Simulation summary

r2SCAN+rVV10 run on antimonselite (antimony selenide), substitutional potassium impurity at the antimony site, Wyckoff 4c, CN = 6 (Se), d_avg = 2.95 Å finished: Bader charge on K for defect charge state q = 0 = 0.78 e, Bader charge on K for defect charge state q = -2 = 0.78 e